First-principles data

Task: estimate the r²SCAN result for La5Pd2Sn (space group I4/mcm, #140).
Answer: plasma frequency 1.92 eV, rms Fermi velocity 2.07 ×10⁵ m/s, resistivity times mean free path 31.1 ×10⁻¹⁶ Ω m², lowest plasma frequency 1.56 eV, highest plasma frequency 2.08 eV and resistivity times mean free path along best axis 27.6 ×10⁻¹⁶ Ω m²

Q: What does r²SCAN give for CrMn2Ru3 (space group C2/c, #15)?
A: The plasma frequency is 2.25 eV, the rms Fermi velocity is 1.59 ×10⁵ m/s, the resistivity times mean free path is 16.9 ×10⁻¹⁶ Ω m², the lowest plasma frequency is 2.07 eV, the highest plasma frequency is 2.46 eV and the resistivity times mean free path along best axis is 14.7 ×10⁻¹⁶ Ω m².

Task: estimate the r²SCAN result for ScMg2Ga6 (space group P6/mmm, #191).
Answer: plasma frequency 6.66 eV, rms Fermi velocity 9.66 ×10⁵ m/s, resistivity times mean free path 11.5 ×10⁻¹⁶ Ω m², lowest plasma frequency 6.54 eV, highest plasma frequency 6.89 eV and resistivity times mean free path along best axis 10.7 ×10⁻¹⁶ Ω m²

Task: estimate the r²SCAN result for Ca3Ni7B2 (space group R-3m, #166).
Answer: plasma frequency 2.22 eV, rms Fermi velocity 3.44 ×10⁵ m/s, resistivity times mean free path 36.6 ×10⁻¹⁶ Ω m², lowest plasma frequency 1.81 eV, highest plasma frequency 2.87 eV and resistivity times mean free path along best axis 23.6 ×10⁻¹⁶ Ω m²